First-principles data

According to r2SCAN+rVV10, O2 adsorbed on bare monoclinic HfO2(-111) (coverage 0.76 per nm², intact) has a shortest bond from adsorbate O to surface Hf of 2.58 Å and a largest change in oxygen-oxygen bond length on adsorption of 0.002 Å. According to rev-vdW-DF2, O2 on Ni/Si-terminated NiSi(111) (remark: this method missed its lab check on binding energies) has a ΔG of adsorption at 200 °C and a pressure of 10 Pa, harmonic adsorbate model of -1.95 eV, a ΔG of adsorption at 300 °C and a pressure of 10 Pa, harmonic adsorbate model of -1.70 eV and a ΔG of adsorption at 400 °C and a pressure of 10 Pa, harmonic adsorbate model of -1.46 eV. According to rev-vdW-DF2//PBE0-D3(BJ), the gas-phase reaction SiCl3CH3 → SiCl2CH2 + HCl has a reaction enthalpy ΔrH at T = 298 K of 322.5 kJ/mol. According to HSE06 on r2SCAN+rVV10 geometries, a 180° domain wall on the (010) plane of Pca2_1 Hf0.5Zr0.5O2 (with the tetragonal pattern kept and the polar layers shifted by half a cell, cations ordered in planes that alternate along b) (remark: not checked against measurements; the cell's two walls differ) has a wall energy of 300.5 mJ/m² and a coherent domain-wall motion barrier per step, with O kept in its cation tetrahedron of 59.8 mJ/m². At the rev-vdW-DF2 level, Al(CH3)2ClI on Al-terminated Al3Ti(110) (remark: this method missed its lab check) shows a formation energy (reference states: Al(s), CH4(g), HCl(g), HI(g), H2(g)) of -2.46 eV. According to rev-vdW-DF2, Ni(CO)4 adsorbed on δ-Ni2Si(100) (b < a < c setting) with Ni termination (remark: some starts fell apart, so it may be short-lived) has a ΔZPVE on adsorption of 0 eV, an adsorbate net charge from Bader charge analysis of -0.36 e, a ΔWF on adsorption, 1.05 nm² per adsorbate of 0.41 eV and a maximum harmonic vibrational wavenumber of the adsorbate of 2053 cm-1. According to ωB97M-V/C-PCM//B3LYP-D4, the cleavage of the Si–H bond in the SiGe cluster model Si(GeH3)3–H by HF in aqueous solution (3 further explicit waters, etchant at 1 mol/L, associative path) (remark: this method missed its lab check; the change with temperature is unreliable) has a common logarithm of the transition-state theory (TST) rate per bond per second in 1 molar etchant at 80 °C of -3.9. At the RPBE//rev-vdW-DF2 level, the surface reaction CH3CH2CH3(ads) → CH3CHCH3(ads) + H(ads) on C49-TiSi2(021) with Si termination (lattice parameters a < c < b) (remark: not checked against measurements) shows a reaction energy for separately adsorbed reactants and products of 0.16 eV. According to transition-state theory on HSE06-D3(BJ)//r2SCAN+rVV10, the reaction [C5H15N2Si]* + Ru(tmm)(CO)3 → [C5H15N2Si]Ru(tmm)(CO)2* + CO (Ru(tmm)(CO)3 = tricarbonyl(trimethylenemethane)ruthenium) at a full inhibitor layer of tris(dimethylamino)(methyl)silane (bound by SiMe(NMe2)3 + H* → SiC5H15N2* + C2H7N; 0.7 per nm²) on methylated amorphous SiO2 (a model of SiOCH), with 2.8 Si-CH3 and 1.4 OH per nm² (1.45 nm² cell, gas at 10 Pa) (remark: not checked against measurements; an unconfirmed saddle; one patch of a glass that a learned potential made; the slab may have a lower form; with estimated vibrations) has a log₁₀ of the net reaction rate per surface site (s⁻¹) at 150 °C, side reactions ignored of -19.2, a log₁₀ of the net reaction rate per surface site (s⁻¹) at 250 °C, side reactions ignored of -15.7 and a log₁₀ of the net reaction rate per surface site (s⁻¹) at 350 °C, side reactions ignored of -13.2. At the DFT (r2SCAN) level, wurtzite-structure AlN with 41.7% of its cation sites occupied by Lu (stress-free, one quasi-random Al28Lu20N48 cell) (remark: the same calculation in r2SCAN+rVV10 missed its lab check) shows a kt^2 of 18.1 %. At the PBEsol at r2SCAN's lattice level, the Ti–Si complex (Ti_Zr–Si_Zr) in baddeleyite (zirconia) (charge 0, C1 symmetry, local vibrational mode: the 2nd highest of 3, mainly a stretch of O-Si) (remark: its lab check passed, but had no case like this; the structure may be metastable in r2SCAN) shows a harmonic wavenumber of 847 cm-1. According to HSE06 + transition-state theory with a kT/h prefactor, a regular N atom near the interface of nitrided SiO2 on the polar faces of 4H-SiC (1.1 Å into the amorphous SiO2 from interface 1, the Si face, (0001), of 4H-SiC against nitrided SiO2, total charge +1, reaction: H in a bond of the channel → H on the interface's N) (remark: one path at one site in one model; not checked against measurements) has a log10 of the forward rate constant (s⁻¹) from the ZPE-corrected barrier at 125 °C of 8.7 and a log10 of the forward rate constant (s⁻¹) from the ZPE-corrected barrier at 400 °C of 10.6. At the HSE06 on r2SCAN geometries level, a Ga atom (bonded to 4 O; 2.35 Å from the defect) at interstitial H (charge +1; as a hydroxyl; nearest metals Zn at 2.2 Å, Ga at 2.4 Å, Zn at 2.4 Å, In at 2.6 Å and In at 2.8 Å) in a-InGaZnO (In:Ga:Zn = 2:1:1) (remark: such values missed their lab check; a learned potential made the glass) shows a ⁷¹Ga NMR quadrupolar coupling parameter C_Q of 17.4 MHz. At the HSE06 on r2SCAN geometries level, an O atom (bonded to 2 In and 2 Zn; 3.15 Å from the defect) at interstitial H (charge +1; as a hydroxyl; nearest metals Zn at 2.3 Å, In at 2.6 Å, In at 2.7 Å, In at 2.8 Å and In at 2.8 Å) in amorphous indium zinc oxide with an atomic In:Zn ratio of 2:1 (remark: such values missed their lab check; a learned potential made the glass) shows an electric quadrupole coupling constant C_Q of the O-17 nucleus of 1.56 MHz. At the optB88-vdW//rev-vdW-DF2 level, the reaction CH2CH* → C2H2* + H* on Si-terminated tetragonal MoSi2(112) (remark: the same calculation in rev-vdW-DF2 missed its lab check; the surface itself rearranges) shows an activation energy (Ea) relative to the adsorbed reactant state of 1.56 eV. At the ωB97X-D3(BJ) level, gaseous GeCl(OMe)⁺ (doublet, cation of: chloro(methoxo)germanium) shows a ZPVE of 1.171 eV, a lowest harmonic vibrational wavenumber of 55 cm-1 and a highest normal-mode frequency (harmonic) of 3204 cm-1. At the RPBE//r2SCAN+rVV10 level, the etch reaction 1/2 Fe2O3(s) + 3 Hacac(g) → Fe(acac)3(g) + 1.5 H2O(g) of Fe2O3 (bulk) [R-3c] (remark: only r2SCAN+rVV10 has a lab check's verdict; another spin state is close in energy) shows an energy change of the overall reaction per etched atom of 0.10 eV. According to CCSD(T)//PBE0-D3(BJ), the gas-phase reaction Ta(OMe)5 → TaH(OMe)4 + HCHO (remark: not checked against measurements; the saddle lies below the separated products) has a one-step activation enthalpy at 298 K of 204.7 kJ/mol. According to harmonic transition-state theory on optB88-vdW//rev-vdW-DF2, SiH* → H* + Si* on Rh(111) (remark: the same calculation in rev-vdW-DF2 missed its lab check on barriers; the saddle is mainly another motion than the bond's breaking) has a 200 °C forward rate constant, log10(k/s⁻¹) of 7.2, a 300 °C forward rate constant, log10(k/s⁻¹) of 8.2, a 400 °C forward rate constant, log10(k/s⁻¹) of 9.0 and a log₁₀(k_−1/s⁻¹), reverse step, per site with θ = 1 for each reacting adsorbate, T = 300 °C of 7.2. At the optB88-vdW//rev-vdW-DF2 level, the reaction Al(C2H5)(Cp)* → Al(Cp)* + C2H5* on Al-terminated γ-TiAl(110) (remark: this method puts whole depositions too far uphill) shows a reaction energy for separately adsorbed reactants and products of -0.01 eV. According to r2SCAN on r2SCAN+rVV10 geometries, a surface O atom (bonded to Ga, and to Ti of the adsorbate; 0.5 Å below the adsorbate-free surface's top heavy atom) beside the adsorbed product of the step O-H* + TiCl4 → O-TiCl3* + HCl on a-InGaZnO4 with OH coverage of 6.9 nm⁻² (coverage 0.86 per nm²) (remark: one small patch, and a learned potential made the glass; the surface is metastable, as it has a lower form; the product may have lower forms) has a ground-state QTAIM charge of O of -1.07 e and a net Bader charge of the core-ionized oxygen atom, core-hole charge included of -0.68 e. According to r2SCAN+rVV10, NbCl5 on Ru(0001) with every fcc hollow filled by H (coverage 0.99 per nm², intact) has a closest nonbonded contact between adsorbate Nb and surface Ru of 4.34 Å and a largest adsorption-induced change in Nb-Cl bond length of 0.046 Å. According to r2SCAN-D4//ωB97X-D3(BJ), the gas-phase dissociation MoCpCl → MoCp + Cl (remark: not checked against measurements) has a bond dissociation energy D_0 of 5.27 eV. At the r2SCAN on r2SCAN+rVV10 geometries level, a free-standing (110) film of 6 cation layers cut from non-polar orthorhombic (Pbcn) Hf0.5Zr0.5O2 (indexed on a 5.0 × 5.7 × 5.2 Å cell, Hf and Zr in alternate planes, bare) (remark: not checked against measurements) shows a surface energy γ (mean of both faces) of 1.55 J/m², a ΔE vs. bulk monoclinic (P21/c) of 423.8 meV per cation, a relative energy of the parent bulk polymorph, referenced to bulk monoclinic P21/c of 107.5 meV per cation and an abs. face-to-face vacuum-level offset of 0.01 eV. According to r2SCAN+rVV10, dicarbonyl(cyclopentadienyl)cobalt adsorbed on a-Si3N4 surface bearing 4.3 NH2 groups and 4.3 NH groups per nm² (1.16 nm² cell) (remark: one patch of a glass that a learned potential made; the slab has a lower form) has a shortest distance from the molecule's Co to the surface's H of 2.69 Å and a Bader net charge of the adsorbate of -0.01 e. According to DFT (LDA), zinc blende AlN doped with Ge on 6.25% of cation sites, charge-compensated by cation vacancies on 2.08% of cation sites (stress-free, one quasi-random Al44Ge3N48 cell) (remark: the same calculation in HSE06 missed its lab check) has a calculated VBM–CBM gap (counting any defect levels) of 1.61 eV. According to CCSD(T)//ωB97X-D3(BJ), gas-phase negative ion formation via e⁻ + RhClBr → RhBr + Cl⁻ (remark: not checked against measurements) has a thermochemical threshold at 0 K of -0.45 eV. At the r2SCAN-D4/SMD//B3LYP-D4 level, the aqueous cleavage of the Si-H bond of Si(SiH3)3-H (a cluster model of silicon) by HCl (3 further explicit waters, etchant at 1 mol/L, its parts already together, direct path with no adduct) (remark: this method missed its lab check) shows a ΔG of the reactant complex vs. separated reactants (25 °C) of 32.7 kJ/mol, an activation free energy ΔG‡ for Si–H scission with Si–Cl bond formation and H transfer at 25 °C (referenced to infinitely separated reactants) of 96.0 kJ/mol and a relative Gibbs energy of the post-reaction complex (25 °C, separated reactants as zero) of 3.7 kJ/mol. According to rev-vdW-DF2, IrCl(CO)2 on Al/Ir-terminated IrAl(110) has a shortest Ir–Al bond length between adsorbate and surface of 2.42 Å, a d_min(Ir_ads-Ir_surf) of 2.79 Å, a shortest C–Ir bond length between adsorbate and surface of 1.99 Å, a shortest Cl–Ir bond length between adsorbate and surface of 2.48 Å, a maximum Ir–C bond distance in the adsorbate of 2.08 Å and a maximum C–O bond distance in the adsorbate of 1.18 Å. According to LAK on r2SCAN geometries, an O atom (bonded to 4 Zn at 1.91 to 2.09 Å) in a-InGaZnO (In:Ga:Zn = 1:3:6) (defect-free, quenched sample 4) (remark: such values missed their lab check; a learned potential made the glass) has an electric quadrupole coupling constant C_Q of the O-17 nucleus of 0.99 MHz. According to ωB97M-V/C-PCM//B3LYP-D4, the Ga(OH)2(H2O)-PH2 + HO2⁻ reaction in aqueous solution (Ga–P bond oxidation, GaP cluster model) (3 further explicit waters, etchant at 1 mol/L, an alternative to the lowest path found, multistep oxidation) (remark: this method missed its lab check; probably too high, as this functional overestimates saddles with a long O-O bond; the metal has fewer neighbors than in many solids, so may react far more easily than its film; the metal may hold too few waters; ωB97M-V's barriers on metals are below measured ones) has a ΔG‡(25 °C, largest rise from reactants or any earlier minimum) of 117.3 kJ/mol. According to PBE0-D3(BJ)//ωB97X-D3(BJ), the gas-phase electron-impact dissociative ionization BrF + e⁻ → F⁺ + Br + 2e⁻ (remark: not checked against measurements) has a thermochemical threshold at 0 K of 19.89 eV.